midpoint structure between the AbbA BccB and AbbA CaaC registries of R-stacked bilayer GaSe, under a vertical pressure of 4 GPa, sites lettered from the bottom, anions in capitals
functional: r2SCAN+rVV10
remark: not checked against measurements
relative enthalpy (energy) w.r.t. the AbbA BccB stacking configuration: 46.85 meV per unit cell
interlayer distance between facing atomic planes: 2.945 Å

a parallel bilayer of GaS midway between AbbA BccB and AbbA CaaC stacking, under a vertical pressure of 4 GPa, sites lettered from the bottom, anions in capitals
functional: r2SCAN+rVV10
remark: not checked against measurements
relative enthalpy (energy) w.r.t. the AbbA BccB stacking configuration: 41.89 meV per unit cell
interlayer distance between facing atomic planes: 2.868 Å